Calculated properties

1. Co4Eu2AsP3 in Amm2, orthorhombic: r2SCAN (remark: doubtful: it relaxed to a cell whose proportions differ from the given one's by over 8%) net magnetic moment 1.68 μB per atom